Formula  Space group  System  Functional  Remark  Result
tetradymite (Bi2Te2S)  -  under +1.12% shear between [1-100] and [0001]  rVV10  -  elastic strain energy 0.249 meV atom⁻¹; τ_shear 0.213 GPa
rock-salt hafnium(III) nitride  -  under +5.4% shear between [110] and [001]  optB88-vdW  doubtful  elastic strain energy 12.13 meV atom⁻¹
Zr2Ir  I4/mcm  under +4.5% shear between [100] and [001]  PET-OMat-S (machine-learned potential)  -  elastic strain energy 5.320 meV atom⁻¹; τ_shear 1.909 GPa
O1-NiO2  P-3m1  +3% shear strain between [11-20] and [0001]  r²SCAN+D3(BJ)  -  elastic strain energy 0.285 meV atom⁻¹; τ_shear 0.310 GPa
BeO  P42/mnm  +1% biaxial strain in the (110) plane  PET-OMat-S (machine-learned potential)  -  elastic strain energy 2.063 meV atom⁻¹; avg. in-plane stress (+ = tension) 4.437 GPa
Ta2MoSe4Te2  P3m1  -3.6% uniaxial strain along [11-20], other dimensions held  rVV10  doubtful  elastic strain energy 13.44 meV atom⁻¹
W  Pm-3n  +2.4% biaxial strain in the (110) plane, other dimensions held  GFN1-xTB (tight binding)  -  elastic strain energy 34.92 meV atom⁻¹; avg. in-plane stress (+ = tension) 12.03 GPa
MgAl2SnO6  R3  (0001) in-plane biaxial strain of +1.5%, no out-of-plane cell relaxation  LDA  -  elastic strain energy 6.894 meV atom⁻¹; avg. in-plane stress (+ = tension) 7.506 GPa
CaCuPtSi2  I-4m2  +1.2% equibiaxial strain in (001)  PET-OMAD-S (machine-learned potential)  -  elastic strain energy 1.981 meV atom⁻¹; avg. in-plane stress (+ = tension) 1.627 GPa
In2Al5As6Sb  R3m  -1.5% biaxial strain in the (0001) plane  PBEsol  -  elastic strain energy 4.216 meV atom⁻¹; avg. in-plane stress (+ = tension) -1.911 GPa
K2CdBr2Cl2  C2/m  -2.25% equibiaxial strain in (001)  PBEsol  -  elastic strain energy 2.206 meV atom⁻¹; avg. in-plane stress (+ = tension) -0.536 GPa
1T-HfS2  P-3m1  +3% shear strain between [1-100] and [11-20]  rVV10  -  elastic strain energy 3.581 meV atom⁻¹; τ_shear 1.688 GPa
delta-Pd2Al3  -  +2% equibiaxial strain in (11-20)  PBEsol  doubtful  elastic strain energy 9.204 meV atom⁻¹
Ga3AlPAs3  P3m1  -1% equibiaxial strain in (0001)  GFN1-xTB (tight binding)  -  elastic strain energy 1.883 meV atom⁻¹; avg. in-plane stress (+ = tension) -1.394 GPa
gamma-trisilicon tetranitride  -  +3% equibiaxial strain in (111)  AM05  -  elastic strain energy 35.02 meV atom⁻¹; avg. in-plane stress (+ = tension) 21.57 GPa
Cd3ZnSe3Te  Cm  +1.5% uniaxial strain along [100]  Stillinger-Weber (force field)  -  elastic strain energy 1.424 meV atom⁻¹; tension-positive uniaxial stress 1.105 GPa
RuAsP  Pmn2_1  +1% equibiaxial strain in (001)  PBEsol  -  elastic strain energy 3.911 meV atom⁻¹; avg. in-plane stress (+ = tension) 4.036 GPa
Ta8AlGaGe2  P422  +1.2% biaxial strain in the (001) plane  PBEsol  doubtful  elastic strain energy 5.531 meV atom⁻¹
bulk Janus 3R-MoSSe  -  +0.75% equibiaxial strain in (0001)  r²SCAN+D3(BJ)  -  elastic strain energy 1.530 meV atom⁻¹; avg. in-plane stress (+ = tension) 1.860 GPa
wurtzite cadmium monosulfide  -  under +0.75% shear between [0001] and [1-100]  vdW-DF-cx  -  elastic strain energy 0.049 meV atom⁻¹; τ_shear 0.087 GPa
GaAl2P3  I-4m2  +2.4% strain applied along the [001] axis  PBEsol  -  elastic strain energy 3.214 meV atom⁻¹; tension-positive uniaxial stress 2.205 GPa
Al8P4As3Sb  P3m1  -2.25% uniaxial strain along [11-20], other dimensions held  r²SCAN+SOC  -  elastic strain energy 5.302 meV atom⁻¹; tension-positive uniaxial stress -3.426 GPa
Ca3SnF2  Cmcm  -0.8% equibiaxial strain in (001)  WC  -  elastic strain energy 0.728 meV atom⁻¹; avg. in-plane stress (+ = tension) -0.649 GPa
Cs2PoI6  I4/m  +3% equibiaxial strain in (001)  PET-MAD-S 1.6 (machine-learned potential)  -  elastic strain energy 4.235 meV atom⁻¹; avg. in-plane stress (+ = tension) 0.398 GPa
tetragonal silicon(IV) sulfide  I-42d  +0.75% strain applied along the [110] axis  AM05  -  elastic strain energy 0.100 meV atom⁻¹; tension-positive uniaxial stress 0.185 GPa
Zn2SSe  I-42d  +1% equibiaxial strain in (110)  Stillinger-Weber (force field)  -  elastic strain energy 1.980 meV atom⁻¹; avg. in-plane stress (+ = tension) 1.468 GPa
RbO2Cl  Cmcm  +1% equibiaxial strain in (001)  SevenNet-0 (machine-learned potential)  doubtful: it relaxed to a cell whose proportions differ from the given one's by over 8%  elastic strain energy 0.364 meV atom⁻¹; avg. in-plane stress (+ = tension) 0.260 GPa
RbLiGa2S4  I-4  +1% biaxial strain in the (100) plane  r2SCAN  -  elastic strain energy 0.821 meV atom⁻¹; avg. in-plane stress (+ = tension) 0.546 GPa
BeCd2Te3  P3m1  +2.4% biaxial strain in the (0001) plane, other dimensions held  SevenNet-0+D3(BJ) (machine-learned potential)  -  elastic strain energy 10.21 meV atom⁻¹; avg. in-plane stress (+ = tension) 2.191 GPa
In5Ga2P5As2  R3m  -1.5% equibiaxial strain in (0001)  r²SCAN+D3(BJ)-ATM  -  elastic strain energy 5.295 meV atom⁻¹; avg. in-plane stress (+ = tension) -2.343 GPa
InGa3As2Sb2  R3m  (11-20) in-plane biaxial strain of +3%, no out-of-plane cell relaxation  r2SCAN  -  elastic strain energy 19.66 meV atom⁻¹; avg. in-plane stress (+ = tension) 3.609 GPa
zinc-blende AlAs  F-43m  -0.75% biaxial strain in the (001) plane  PET-OMat-S (machine-learned potential)  -  elastic strain energy 0.943 meV atom⁻¹; avg. in-plane stress (+ = tension) -0.840 GPa